Simulation summary

formula, space group, theory, remark, energy of mixing from Ge2N2O and Ti2N2O in the Cmc21 structure [meV/atom]
TiGeN2O, Cc, AM05, doubtful: it includes the strain energy of another functional's geometry, 30.15